Relaxed structures from a DFT study of Cr on Si's site at the threading edge (a-type) dislocation in SiC (P63mc)

They can include metastable forms and reference structures, such as a clean host or a free molecule. Learned potentials proposed many of the starting structures, and made any amorphous part.

The defect in the perfect supercell (C240CrSi239, charge +2), relaxed in r2SCAN:
480
Lattice="15.3883 -15.992 0 15.3883 15.992 0 0 0 10.0766" pbc="T T T"
Si 13.853 -13.285 0.012
Si 16.923 -13.285 0.012
Si 12.31 -10.651 0
Si 18.466 -10.651 0
Si 15.388 -10.64 0
Si 13.849 -7.988 -0.001
Si 16.928 -7.988 -0.001
Si 4.636 -2.676 0
Si 26.141 -2.676 0
Si 3.113 -0.025 0.012
Si 6.165 -0.005 0
Si 24.611 -0.005 0
Si 27.664 -0.025 0.012
Si 4.624 2.669 0
Si 26.153 2.669 0
Si 12.302 10.655 0
Si 15.388 10.652 0
Si 18.475 10.655 0
Si 13.811 13.308 0.012
Si 16.966 13.308 0.012
C 0 0 1.834
C 13.845 -13.322 1.886
C 16.932 -13.322 1.886
C 12.309 -10.661 1.886
C 15.388 -10.659 1.888
C 18.467 -10.661 1.886
C 7.694 -7.997 1.887
C 10.771 -7.996 1.887
C 13.849 -7.995 1.887
C 16.927 -7.995 1.887
C 20.005 -7.996 1.887
C 6.156 -5.332 1.887
C 9.233 -5.331 1.887
C 12.311 -5.331 1.887
C 15.388 -5.33 1.887
C 18.466 -5.331 1.887
C 21.543 -5.331 1.887
C 24.621 -5.332 1.887
C 4.619 -2.667 1.888
C 7.695 -2.666 1.887
C 10.772 -2.665 1.887
C 13.85 -2.665 1.887
C 16.927 -2.665 1.887
C 20.005 -2.665 1.887
C 23.081 -2.666 1.887
C 26.158 -2.667 1.888
C 3.084 0.001 1.886
C 6.157 0 1.886
C 9.233 0 1.886
C 12.311 0 1.887
C 15.388 0 1.887
C 18.466 0 1.887
C 21.543 0 1.886
C 24.62 0 1.886
C 27.693 0.001 1.886
C 4.618 2.666 1.885
C 7.695 2.666 1.886
C 10.772 2.665 1.886
C 13.85 2.665 1.886
C 16.927 2.665 1.886
C 20.005 2.665 1.886
C 23.082 2.666 1.886
C 26.159 2.666 1.886
C 6.156 5.33 1.886
C 9.234 5.331 1.886
C 12.311 5.33 1.886
C 15.388 5.33 1.886
C 18.466 5.33 1.886
C 21.543 5.331 1.886
C 24.621 5.33 1.886
C 7.694 7.995 1.887
C 10.772 7.995 1.886
C 13.85 7.995 1.886
C 16.927 7.995 1.886
C 20.005 7.995 1.886
C 12.311 10.66 1.886
C 15.388 10.66 1.885
C 18.466 10.66 1.886
C 13.848 13.32 1.886
C 16.929 13.32 1.886
Si 15.388 -14.17 2.508
Si 13.846 -11.531 2.522
Si 16.93 -11.531 2.522
Si 9.232 -8.883 2.518
Si 12.309 -8.877 2.519
Si 15.388 -8.874 2.52
Si 18.467 -8.877 2.519
Si 21.545 -8.883 2.518
Si 7.697 -6.221 2.518
Si 10.773 -6.217 2.518
Si 13.85 -6.214 2.519
Si 16.927 -6.214 2.519
Si 20.003 -6.217 2.518
Si 23.079 -6.221 2.518
Si 6.165 -3.559 2.52
Si 9.238 -3.555 2.518
Si 12.312 -3.552 2.518
Si 15.388 -3.552 2.518
Si 18.464 -3.552 2.518
Si 21.539 -3.555 2.518
Si 24.612 -3.559 2.52
Si 1.578 -0.911 2.508
Si 4.635 -0.895 2.522
Si 7.702 -0.89 2.519
Si 10.775 -0.889 2.518
Si 13.851 -0.888 2.518
Si 16.926 -0.888 2.518
Si 20.001 -0.889 2.518
Si 23.074 -0.89 2.519
Si 26.141 -0.895 2.522
Si 29.199 -0.911 2.508
Si 3.09 1.784 2.518
Si 6.163 1.779 2.518
Si 9.237 1.777 2.518
Si 12.312 1.776 2.518
Si 15.388 1.776 2.518
Si 18.464 1.776 2.518
Si 21.54 1.777 2.518
Si 24.613 1.779 2.518
Si 27.686 1.784 2.519
Si 4.622 4.447 2.519
Si 7.698 4.443 2.518
Si 10.773 4.441 2.518
Si 13.85 4.44 2.518
Si 16.927 4.44 2.518
Si 20.003 4.441 2.518
Si 23.079 4.443 2.518
Si 26.155 4.447 2.519
Si 9.233 7.106 2.518
Si 12.31 7.104 2.518
Si 15.388 7.103 2.518
Si 18.467 7.104 2.518
Si 21.544 7.106 2.518
Si 10.767 9.767 2.519
Si 13.848 9.765 2.518
Si 16.929 9.765 2.518
Si 20.01 9.767 2.519
Si 12.296 12.425 2.522
Si 15.388 12.424 2.518
Si 18.481 12.425 2.522
C 15.388 -14.218 4.396
C 13.85 -11.55 4.414
C 16.927 -11.55 4.414
C 9.233 -8.885 4.412
C 12.311 -8.885 4.413
C 15.388 -8.884 4.413
C 18.466 -8.885 4.413
C 21.544 -8.885 4.412
C 7.694 -6.219 4.413
C 10.772 -6.22 4.413
C 13.849 -6.219 4.413
C 16.927 -6.219 4.413
C 20.005 -6.22 4.413
C 23.082 -6.219 4.413
C 6.156 -3.554 4.413
C 9.233 -3.554 4.413
C 12.311 -3.554 4.413
C 15.388 -3.554 4.413
C 18.466 -3.554 4.413
C 21.543 -3.554 4.413
C 24.621 -3.554 4.413
C 1.536 -0.887 4.396
C 4.617 -0.889 4.414
C 7.694 -0.889 4.412
C 10.772 -0.889 4.412
C 13.85 -0.889 4.412
C 16.927 -0.889 4.412
C 20.005 -0.889 4.412
C 23.082 -0.889 4.412
C 26.16 -0.889 4.414
C 29.24 -0.887 4.396
C 3.079 1.777 4.409
C 6.156 1.777 4.412
C 9.233 1.777 4.412
C 12.311 1.777 4.412
C 15.388 1.777 4.412
C 18.466 1.777 4.412
C 21.543 1.777 4.412
C 24.621 1.777 4.412
C 27.698 1.777 4.409
C 4.617 4.442 4.412
C 7.695 4.442 4.412
C 10.772 4.442 4.412
C 13.85 4.442 4.412
C 16.927 4.442 4.412
C 20.005 4.442 4.412
C 23.082 4.442 4.412
C 26.16 4.442 4.412
C 9.233 7.108 4.412
C 12.311 7.107 4.412
C 15.388 7.107 4.412
C 18.466 7.107 4.412
C 21.543 7.108 4.412
C 10.772 9.773 4.412
C 13.849 9.772 4.412
C 16.927 9.772 4.412
C 20.005 9.773 4.412
C 12.31 12.438 4.414
C 15.388 12.436 4.409
C 18.467 12.438 4.414
Si 13.841 -13.322 5.026
Si 16.935 -13.322 5.026
Si 12.305 -10.656 5.036
Si 15.388 -10.654 5.037
Si 18.472 -10.656 5.036
Si 7.693 -7.996 5.036
Si 10.77 -7.994 5.037
Si 13.848 -7.992 5.037
Si 16.928 -7.992 5.037
Si 20.007 -7.994 5.037
Si 6.158 -5.334 5.037
Si 9.234 -5.331 5.037
Si 12.311 -5.329 5.037
Si 15.388 -5.328 5.037
Si 18.466 -5.329 5.037
Si 21.543 -5.331 5.037
Si 24.619 -5.334 5.037
Si 4.623 -2.669 5.037
Si 7.699 -2.666 5.037
Si 10.774 -2.665 5.037
Si 13.85 -2.664 5.037
Si 16.927 -2.664 5.037
Si 20.003 -2.665 5.037
Si 23.078 -2.666 5.037
Si 26.154 -2.669 5.037
Si 0 0 5.008
Si 3.086 0.004 5.026
Si 6.164 0.002 5.036
Si 9.237 0.001 5.036
Si 12.312 0 5.037
Si 15.388 0 5.037
Si 18.464 0 5.037
Si 21.539 0.001 5.036
Si 24.613 0.002 5.036
Si 27.69 0.004 5.026
Si 4.626 2.67 5.034
Si 7.7 2.667 5.036
Si 10.775 2.665 5.036
Si 13.85 2.664 5.036
Si 16.926 2.664 5.036
Si 20.002 2.665 5.036
Si 23.076 2.667 5.036
Si 26.15 2.67 5.034
Si 6.16 5.333 5.036
Si 9.236 5.33 5.036
Si 12.312 5.328 5.036
Si 15.388 5.327 5.036
Si 18.465 5.328 5.036
Si 21.541 5.33 5.036
Si 24.616 5.333 5.036
Si 7.695 7.996 5.036
Si 10.772 7.992 5.036
Si 13.85 7.99 5.036
Si 16.927 7.99 5.036
Si 20.005 7.993 5.036
Si 12.309 10.653 5.036
Si 15.388 10.65 5.034
Si 18.468 10.653 5.036
Si 13.849 13.317 5.026
Si 16.928 13.317 5.026
C 13.852 -13.328 6.925
C 16.924 -13.328 6.925
C 12.311 -10.662 6.925
C 15.388 -10.661 6.925
C 18.465 -10.662 6.925
C 7.694 -7.996 6.925
C 10.772 -7.997 6.925
C 13.85 -7.996 6.925
C 16.927 -7.996 6.925
C 20.004 -7.997 6.925
C 6.156 -5.331 6.925
C 9.233 -5.331 6.925
C 12.311 -5.331 6.925
C 15.388 -5.331 6.925
C 18.466 -5.331 6.925
C 21.543 -5.331 6.925
C 24.621 -5.331 6.925
C 4.617 -2.666 6.924
C 7.695 -2.666 6.925
C 10.772 -2.666 6.925
C 13.85 -2.666 6.925
C 16.927 -2.666 6.925
C 20.005 -2.666 6.925
C 23.082 -2.666 6.925
C 26.159 -2.666 6.924
C 0 0 6.905
C 3.075 -0.002 6.924
C 6.155 0 6.925
C 9.233 0 6.925
C 12.31 0 6.925
C 15.388 0 6.925
C 18.466 0 6.925
C 21.544 0 6.925
C 24.622 0 6.925
C 27.701 -0.002 6.925
C 4.616 2.665 6.923
C 7.694 2.665 6.925
C 10.772 2.665 6.925
C 13.849 2.665 6.925
C 16.927 2.665 6.925
C 20.005 2.665 6.925
C 23.082 2.665 6.925
C 26.161 2.665 6.923
C 6.155 5.33 6.925
C 9.233 5.331 6.925
C 12.311 5.331 6.925
C 15.388 5.331 6.925
C 18.466 5.331 6.925
C 21.544 5.331 6.925
C 24.621 5.33 6.925
C 7.694 7.996 6.925
C 10.772 7.996 6.925
C 13.85 7.996 6.924
C 16.927 7.996 6.925
C 20.005 7.996 6.925
C 12.311 10.662 6.925
C 15.388 10.662 6.923
C 18.466 10.662 6.925
C 13.849 13.329 6.924
C 16.928 13.329 6.924
Si 12.303 -12.433 7.55
Si 15.388 -12.428 7.549
Si 18.474 -12.433 7.55
Si 3.087 -1.783 7.549
Si 27.689 -1.783 7.549
Si 1.541 0.889 7.513
Si 4.625 0.892 7.55
Si 26.152 0.892 7.55
Si 29.236 0.889 7.513
Si 13.849 11.54 7.55
Si 16.928 11.54 7.55
Si 15.388 14.213 7.513
Si 10.768 -9.77 7.555
Si 13.847 -9.767 7.555
Si 16.929 -9.767 7.555
Si 20.009 -9.77 7.555
Si 9.233 -7.107 7.556
Si 12.31 -7.105 7.556
Si 15.388 -7.104 7.556
Si 18.467 -7.105 7.556
Si 21.544 -7.107 7.556
Si 4.621 -4.447 7.555
Si 7.697 -4.444 7.556
Si 10.773 -4.441 7.556
Si 13.85 -4.44 7.556
Si 16.927 -4.44 7.556
Si 20.004 -4.441 7.556
Si 23.08 -4.444 7.556
Si 26.156 -4.447 7.555
Si 6.162 -1.778 7.555
Si 9.237 -1.777 7.556
Si 12.312 -1.776 7.556
Si 15.388 -1.776 7.556
Si 18.465 -1.776 7.556
Si 21.54 -1.777 7.556
Si 24.614 -1.778 7.555
Si 7.7 0.89 7.555
Si 10.775 0.889 7.556
Si 13.85 0.888 7.556
Si 16.926 0.888 7.556
Si 20.002 0.889 7.556
Si 23.077 0.89 7.555
Si 6.162 3.557 7.555
Si 9.237 3.554 7.556
Si 12.312 3.553 7.556
Si 15.388 3.552 7.556
Si 18.465 3.553 7.556
Si 21.54 3.554 7.556
Si 24.615 3.557 7.555
Si 7.697 6.22 7.556
Si 10.773 6.217 7.556
Si 13.85 6.215 7.556
Si 16.927 6.215 7.556
Si 20.003 6.217 7.556
Si 23.08 6.22 7.556
Si 9.233 8.882 7.556
Si 12.311 8.879 7.555
Si 15.388 8.877 7.555
Si 18.466 8.879 7.555
Si 21.544 8.882 7.556
C 12.312 -12.445 9.447
C 15.388 -12.432 9.446
C 18.464 -12.445 9.447
C 10.773 -9.776 9.45
C 20.004 -9.776 9.45
C 3.083 -1.78 9.446
C 27.694 -1.78 9.446
C 4.61 0.89 9.447
C 7.691 0.889 9.45
C 23.085 0.889 9.45
C 26.166 0.89 9.447
C 6.154 3.553 9.45
C 24.623 3.553 9.45
C 12.313 8.887 9.45
C 15.388 8.886 9.45
C 18.464 8.887 9.45
C 13.854 11.554 9.447
C 16.923 11.554 9.447
C 13.849 -9.772 9.45
C 16.928 -9.772 9.45
C 9.233 -7.109 9.451
C 12.31 -7.108 9.451
C 15.388 -7.108 9.451
C 18.466 -7.108 9.451
C 21.543 -7.109 9.451
C 4.617 -4.444 9.45
C 7.695 -4.443 9.451
C 10.772 -4.442 9.451
C 13.849 -4.442 9.451
C 16.927 -4.442 9.451
C 20.005 -4.442 9.451
C 23.082 -4.443 9.451
C 26.159 -4.444 9.45
C 6.157 -1.777 9.45
C 9.233 -1.777 9.451
C 12.311 -1.777 9.451
C 15.388 -1.777 9.451
C 18.466 -1.777 9.451
C 21.543 -1.777 9.451
C 24.62 -1.777 9.45
C 1.532 0.884 9.451
C 10.771 0.889 9.45
C 13.849 0.889 9.45
C 16.928 0.889 9.451
C 20.006 0.889 9.45
C 29.245 0.884 9.451
C 9.233 3.554 9.45
C 12.311 3.554 9.45
C 15.388 3.554 9.45
C 18.466 3.554 9.45
C 21.544 3.554 9.45
C 7.694 6.218 9.45
C 10.773 6.22 9.45
C 13.85 6.22 9.45
C 16.927 6.22 9.45
C 20.004 6.22 9.45
C 23.083 6.218 9.45
C 9.233 8.884 9.45
C 21.544 8.884 9.45
C 15.389 14.223 9.451
Cr 0 0 10.044
Si 7.695 -7.997 10.075
Si 10.773 -7.994 10.075
Si 20.004 -7.993 10.075
Si 6.162 -5.335 10.075
Si 9.236 -5.332 10.075
Si 12.312 -5.328 10.075
Si 15.388 -5.327 10.075
Si 18.465 -5.328 10.075
Si 21.54 -5.332 10.075
Si 24.615 -5.336 10.075
Si 7.703 -2.668 10.075
Si 10.775 -2.665 10.075
Si 13.85 -2.664 10.075
Si 16.926 -2.664 10.075
Si 20.002 -2.665 10.075
Si 23.074 -2.668 10.075
Si 9.237 -0.001 10.075
Si 12.312 0 10.075
Si 15.388 0 10.075
Si 18.465 0 10.075
Si 21.54 -0.001 10.075
Si 7.698 2.667 10.075
Si 10.774 2.665 10.075
Si 13.85 2.664 10.075
Si 16.927 2.664 10.075
Si 20.003 2.665 10.075
Si 23.079 2.667 10.075
Si 6.158 5.332 10.075
Si 9.234 5.33 10.075
Si 12.311 5.329 10.075
Si 15.388 5.328 10.075
Si 18.466 5.329 10.075
Si 21.543 5.33 10.075
Si 24.619 5.332 10.075
Si 7.693 7.995 10.075
Si 10.77 7.994 10.075
Si 13.849 7.992 10.075
Si 16.928 7.992 10.075
Si 20.007 7.994 10.075

The defect in the perfect supercell (C240CrSi239, charge +2), relaxed in r2SCAN:
480
Lattice="15.3883 -15.992 0 15.3883 15.992 0 0 0 10.0766" pbc="T T T"
Si 13.835 -13.319 0.007
Si 12.304 -10.656 0.001
Si 15.385 -10.642 0.003
Si 18.47 -10.642 0.003
Si 7.695 -7.997 -0.001
Si 10.771 -7.994 0
Si 13.848 -7.989 0
Si 16.927 -7.987 0.001
Si 20.006 -7.989 0
Si 6.161 -5.336 0
Si 9.236 -5.332 0
Si 12.312 -5.329 -0.001
Si 15.389 -5.327 0
Si 18.466 -5.327 0
Si 21.542 -5.329 -0.001
Si 24.618 -5.332 0
Si 4.631 -2.678 0.003
Si 7.703 -2.67 0.001
Si 10.776 -2.666 0
Si 13.851 -2.665 -0.001
Si 16.927 -2.664 -0.001
Si 20.003 -2.665 -0.001
Si 23.078 -2.666 0
Si 26.152 -2.67 0.001
Si 6.174 -0.007 0.003
Si 9.241 -0.002 0
Si 12.314 -0.001 -0.001
Si 21.54 -0.001 -0.001
Si 24.613 -0.002 0
Si 27.68 -0.006 0.003
Si 4.631 2.673 0.007
Si 7.703 2.667 0.001
Si 10.776 2.665 -0.001
Si 23.078 2.665 -0.001
Si 26.151 2.667 0.001
Si 6.161 5.336 0.001
Si 9.237 5.332 -0.001
Si 12.312 5.329 -0.001
Si 21.542 5.329 -0.001
Si 24.618 5.332 -0.001
Si 7.695 7.998 0
Si 10.771 7.995 -0.001
Si 13.849 7.992 -0.001
Si 16.927 7.991 -0.001
Si 20.006 7.992 -0.001
Si 12.305 10.656 0
Si 15.386 10.653 0
Si 18.468 10.653 0
Si 13.834 13.314 0.003
Si 16.927 13.311 0.006
C 13.846 -13.325 1.888
C 16.927 -13.333 1.873
C 12.309 -10.661 1.888
C 15.387 -10.662 1.89
C 18.467 -10.662 1.89
C 7.693 -7.996 1.888
C 10.771 -7.996 1.888
C 13.849 -7.997 1.888
C 16.927 -7.997 1.889
C 20.005 -7.997 1.888
C 6.155 -5.331 1.888
C 9.233 -5.331 1.888
C 12.311 -5.331 1.888
C 15.388 -5.331 1.888
C 18.466 -5.331 1.888
C 21.544 -5.331 1.888
C 24.622 -5.331 1.888
C 4.616 -2.666 1.889
C 7.694 -2.665 1.889
C 10.772 -2.666 1.888
C 13.85 -2.666 1.888
C 16.927 -2.666 1.888
C 20.005 -2.666 1.888
C 23.082 -2.666 1.888
C 26.16 -2.665 1.889
C 0.004 0.003 1.873
C 3.073 0.002 1.873
C 6.155 0 1.89
C 9.233 0 1.888
C 12.311 0 1.888
C 15.388 -0.001 1.887
C 18.466 -0.001 1.887
C 21.544 0 1.888
C 24.621 0 1.888
C 27.699 0.001 1.89
C 4.62 2.667 1.888
C 7.696 2.666 1.888
C 10.773 2.665 1.888
C 13.85 2.665 1.887
C 16.927 2.665 1.887
C 20.005 2.665 1.887
C 23.082 2.665 1.887
C 26.158 2.666 1.888
C 6.157 5.331 1.888
C 9.234 5.331 1.888
C 12.311 5.33 1.887
C 15.388 5.33 1.887
C 18.466 5.33 1.887
C 21.543 5.33 1.887
C 24.62 5.331 1.888
C 7.695 7.996 1.888
C 10.773 7.996 1.888
C 13.85 7.995 1.887
C 16.927 7.995 1.887
C 20.005 7.995 1.887
C 12.311 10.661 1.888
C 15.388 10.66 1.888
C 18.466 10.66 1.888
C 13.85 13.326 1.889
C 16.927 13.323 1.888
Si 15.379 -14.21 2.501
Si 13.842 -11.542 2.519
Si 16.927 -11.54 2.511
Si 9.231 -8.883 2.519
Si 12.308 -8.88 2.519
Si 15.387 -8.876 2.52
Si 18.467 -8.876 2.52
Si 21.546 -8.88 2.519
Si 7.696 -6.221 2.519
Si 10.773 -6.218 2.519
Si 13.85 -6.216 2.519
Si 16.927 -6.214 2.52
Si 20.005 -6.216 2.519
Si 23.082 -6.218 2.519
Si 6.162 -3.559 2.52
Si 9.237 -3.556 2.52
Si 12.313 -3.553 2.519
Si 15.389 -3.552 2.519
Si 18.465 -3.552 2.519
Si 21.541 -3.553 2.519
Si 24.617 -3.556 2.52
Si 1.539 -0.899 2.5
Si 4.625 -0.894 2.51
Si 7.702 -0.892 2.52
Si 10.776 -0.89 2.519
Si 13.851 -0.889 2.519
Si 16.927 -0.888 2.519
Si 20.003 -0.889 2.519
Si 23.078 -0.889 2.519
Si 26.152 -0.892 2.52
Si 29.229 -0.894 2.51
Si 3.087 1.782 2.501
Si 6.166 1.779 2.519
Si 9.239 1.777 2.519
Si 12.314 1.776 2.519
Si 15.389 1.776 2.519
Si 18.465 1.776 2.519
Si 21.54 1.776 2.519
Si 24.615 1.777 2.519
Si 27.688 1.779 2.519
Si 4.623 4.45 2.519
Si 7.7 4.445 2.519
Si 10.775 4.442 2.519
Si 13.851 4.44 2.519
Si 16.927 4.44 2.518
Si 20.004 4.44 2.519
Si 23.079 4.442 2.519
Si 26.154 4.445 2.519
Si 9.235 7.108 2.519
Si 12.311 7.105 2.519
Si 15.388 7.104 2.519
Si 18.466 7.104 2.519
Si 21.544 7.105 2.519
Si 10.77 9.771 2.519
Si 13.847 9.767 2.519
Si 16.927 9.766 2.519
Si 20.007 9.767 2.519
Si 12.304 12.433 2.52
Si 15.385 12.428 2.518
Si 18.469 12.428 2.518
C 15.385 -14.214 4.402
C 16.927 -11.556 4.416
C 13.848 -11.55 4.413
C 9.232 -8.884 4.413
C 12.31 -8.884 4.413
C 15.389 -8.887 4.415
C 18.465 -8.888 4.415
C 21.544 -8.885 4.414
C 7.693 -6.218 4.414
C 10.771 -6.219 4.414
C 13.85 -6.221 4.414
C 16.927 -6.221 4.414
C 20.004 -6.221 4.414
C 23.083 -6.219 4.414
C 6.153 -3.552 4.414
C 9.232 -3.553 4.414
C 12.31 -3.554 4.414
C 15.388 -3.555 4.413
C 18.466 -3.555 4.413
C 21.544 -3.555 4.414
C 24.622 -3.553 4.414
C 1.539 -0.892 4.401
C 4.611 -0.886 4.416
C 7.691 -0.888 4.415
C 10.771 -0.889 4.414
C 13.849 -0.889 4.413
C 16.927 -0.889 4.413
C 20.005 -0.889 4.413
C 23.084 -0.889 4.414
C 26.163 -0.888 4.415
C 29.243 -0.885 4.416
C 3.08 1.778 4.402
C 6.156 1.778 4.413
C 9.233 1.777 4.413
C 12.311 1.776 4.413
C 15.388 1.776 4.413
C 18.466 1.776 4.413
C 21.544 1.776 4.413
C 24.621 1.777 4.413
C 27.698 1.778 4.413
C 4.618 4.442 4.413
C 7.695 4.443 4.414
C 10.772 4.442 4.413
C 13.85 4.442 4.413
C 16.927 4.441 4.413
C 20.005 4.442 4.413
C 23.082 4.442 4.413
C 26.159 4.443 4.413
C 9.234 7.108 4.413
C 12.311 7.107 4.413
C 15.388 7.107 4.413
C 18.466 7.107 4.413
C 21.544 7.107 4.413
C 10.773 9.774 4.414
C 13.849 9.773 4.413
C 16.927 9.772 4.413
C 20.005 9.773 4.413
C 12.313 12.44 4.414
C 15.389 12.437 4.413
C 18.465 12.437 4.413
Si 13.837 -13.32 5.028
Si 16.927 -13.336 4.992
Si 12.303 -10.656 5.036
Si 15.382 -10.658 5.033
Si 18.472 -10.658 5.033
Si 7.692 -7.996 5.037
Si 10.769 -7.994 5.037
Si 13.847 -7.993 5.037
Si 16.927 -7.993 5.038
Si 20.007 -7.993 5.037
Si 6.156 -5.334 5.036
Si 9.233 -5.331 5.037
Si 12.31 -5.33 5.037
Si 15.388 -5.329 5.038
Si 18.466 -5.329 5.038
Si 21.544 -5.33 5.037
Si 24.621 -5.331 5.038
Si 4.617 -2.673 5.032
Si 7.697 -2.667 5.038
Si 10.774 -2.666 5.038
Si 13.85 -2.665 5.037
Si 16.927 -2.665 5.037
Si 20.004 -2.665 5.037
Si 23.081 -2.666 5.038
Si 26.157 -2.667 5.038
Si 0.007 0.004 4.991
Si 3.07 0.004 4.992
Si 6.162 0.003 5.033
Si 9.237 0 5.037
Si 12.313 0 5.037
Si 15.389 0 5.037
Si 18.465 0 5.037
Si 21.541 0 5.037
Si 24.617 0.001 5.037
Si 27.692 0.004 5.033
Si 4.629 2.672 5.028
Si 7.703 2.669 5.036
Si 10.777 2.666 5.037
Si 13.851 2.664 5.037
Si 16.927 2.664 5.037
Si 20.003 2.664 5.037
Si 23.078 2.666 5.037
Si 26.151 2.669 5.036
Si 6.163 5.336 5.036
Si 9.238 5.333 5.037
Si 12.313 5.329 5.037
Si 15.389 5.328 5.037
Si 18.465 5.328 5.037
Si 21.541 5.329 5.037
Si 24.616 5.333 5.037
Si 7.697 7.998 5.037
Si 10.774 7.995 5.037
Si 13.85 7.992 5.037
Si 16.927 7.99 5.037
Si 20.004 7.992 5.037
Si 12.31 10.658 5.036
Si 15.388 10.652 5.035
Si 18.467 10.652 5.035
Si 13.849 13.319 5.032
Si 16.927 13.312 5.028
C 13.845 -13.324 6.922
C 16.927 -13.348 6.931
C 12.31 -10.66 6.926
C 15.393 -10.668 6.924
C 18.461 -10.669 6.924
C 7.693 -7.994 6.926
C 10.771 -7.995 6.926
C 13.852 -7.999 6.926
C 16.927 -7.999 6.926
C 20.003 -7.999 6.926
C 6.154 -5.327 6.925
C 9.232 -5.33 6.926
C 12.311 -5.332 6.926
C 15.389 -5.332 6.926
C 18.466 -5.332 6.926
C 21.543 -5.332 6.926
C 24.622 -5.33 6.926
C 4.613 -2.658 6.924
C 7.692 -2.664 6.926
C 10.771 -2.666 6.926
C 13.849 -2.666 6.926
C 16.927 -2.666 6.926
C 20.005 -2.666 6.926
C 23.083 -2.666 6.926
C 26.163 -2.664 6.926
C 0.018 0.011 6.93
C 3.06 0.01 6.93
C 6.147 -0.001 6.924
C 9.23 -0.001 6.926
C 12.309 -0.001 6.926
C 15.388 -0.001 6.926
C 18.466 -0.001 6.926
C 21.545 -0.001 6.926
C 24.625 -0.001 6.926
C 27.707 -0.001 6.924
C 4.621 2.668 6.922
C 7.696 2.665 6.926
C 10.772 2.665 6.926
C 13.85 2.665 6.925
C 16.927 2.665 6.925
C 20.005 2.665 6.925
C 23.082 2.665 6.926
C 26.158 2.666 6.926
C 6.156 5.331 6.926
C 9.234 5.331 6.926
C 12.311 5.33 6.926
C 15.388 5.33 6.925
C 18.466 5.33 6.925
C 21.543 5.33 6.926
C 24.62 5.331 6.926
C 7.695 7.996 6.926
C 10.773 7.998 6.926
C 13.849 7.996 6.925
C 16.927 7.995 6.925
C 20.005 7.996 6.925
C 12.312 10.665 6.925
C 15.388 10.66 6.925
C 18.467 10.66 6.925
C 13.853 13.335 6.924
C 16.927 13.321 6.922
Si 12.292 -12.428 7.559
Si 15.35 -12.424 7.572
Si 18.504 -12.424 7.572
Si 10.765 -9.768 7.558
Si 13.841 -9.768 7.559
Si 16.927 -9.767 7.56
Si 20.013 -9.768 7.559
Si 9.231 -7.107 7.558
Si 12.309 -7.106 7.558
Si 15.388 -7.104 7.558
Si 18.466 -7.104 7.558
Si 21.546 -7.106 7.558
Si 4.616 -4.452 7.559
Si 7.696 -4.444 7.558
Si 10.773 -4.443 7.558
Si 13.85 -4.441 7.558
Si 16.927 -4.441 7.558
Si 20.004 -4.441 7.558
Si 23.081 -4.443 7.558
Si 26.158 -4.444 7.558
Si 3.072 -1.818 7.572
Si 6.161 -1.78 7.56
Si 9.237 -1.778 7.558
Si 12.312 -1.777 7.558
Si 15.389 -1.777 7.557
Si 18.465 -1.777 7.557
Si 21.542 -1.777 7.557
Si 24.618 -1.778 7.558
Si 27.693 -1.78 7.56
Cr 1.539 0.887 7.558
Si 4.649 0.914 7.572
Si 7.704 0.893 7.56
Si 10.775 0.889 7.558
Si 13.851 0.888 7.557
Si 16.927 0.888 7.557
Si 20.003 0.888 7.557
Si 23.079 0.889 7.558
Si 26.151 0.893 7.559
Si 29.205 0.914 7.572
Si 6.174 3.564 7.559
Si 9.241 3.556 7.558
Si 12.314 3.553 7.557
Si 15.389 3.552 7.557
Si 18.465 3.552 7.557
Si 21.54 3.553 7.557
Si 24.613 3.557 7.558
Si 7.701 6.223 7.558
Si 10.775 6.22 7.557
Si 13.851 6.216 7.557
Si 16.927 6.215 7.557
Si 20.004 6.216 7.557
Si 23.079 6.22 7.557
Si 9.235 8.885 7.558
Si 12.312 8.882 7.558
Si 15.388 8.876 7.557
Si 18.466 8.876 7.557
Si 21.543 8.882 7.558
Si 13.85 11.54 7.559
Si 16.927 11.529 7.558
Si 15.395 14.175 7.572
C 1.538 0.888 9.408
C 12.309 -12.437 9.451
C 15.382 -12.434 9.453
C 18.472 -12.435 9.453
C 10.771 -9.773 9.452
C 13.848 -9.773 9.452
C 16.927 -9.773 9.453
C 20.006 -9.773 9.452
C 9.233 -7.107 9.452
C 12.31 -7.108 9.452
C 15.388 -7.108 9.452
C 18.466 -7.108 9.452
C 21.544 -7.108 9.452
C 4.616 -4.444 9.452
C 7.694 -4.442 9.452
C 10.772 -4.443 9.452
C 13.85 -4.443 9.452
C 16.927 -4.443 9.452
C 20.005 -4.443 9.452
C 23.082 -4.443 9.452
C 26.16 -4.442 9.452
C 3.078 -1.784 9.453
C 6.156 -1.777 9.453
C 9.233 -1.777 9.452
C 12.311 -1.777 9.452
C 15.388 -1.778 9.451
C 18.466 -1.778 9.451
C 21.544 -1.777 9.452
C 24.621 -1.777 9.452
C 27.699 -1.777 9.453
C 4.623 0.891 9.453
C 7.696 0.889 9.452
C 10.772 0.888 9.452
C 13.85 0.888 9.451
C 16.927 0.888 9.451
C 20.005 0.888 9.451
C 23.082 0.888 9.451
C 26.158 0.889 9.452
C 29.231 0.891 9.453
C 6.157 3.554 9.451
C 9.234 3.554 9.451
C 12.311 3.554 9.451
C 15.388 3.553 9.451
C 18.466 3.553 9.451
C 21.543 3.554 9.451
C 24.62 3.554 9.451
C 7.695 6.219 9.452
C 10.773 6.219 9.451
C 13.85 6.219 9.451
C 16.927 6.218 9.451
C 20.005 6.219 9.451
C 23.082 6.219 9.451
C 9.233 8.884 9.452
C 12.311 8.884 9.451
C 15.388 8.883 9.451
C 18.466 8.883 9.451
C 21.543 8.884 9.451
C 13.85 11.548 9.451
C 16.927 11.548 9.451
C 15.388 14.208 9.453
Si 16.927 -13.275 10.07
Si 3.123 -0.026 10.069
Si 15.389 0 10.075
Si 18.465 0 10.075
Si 30.731 -0.026 10.07
Si 13.851 2.664 10.075
Si 16.927 2.664 10.075
Si 20.003 2.664 10.075
Si 15.389 5.328 10.075
Si 18.466 5.328 10.075
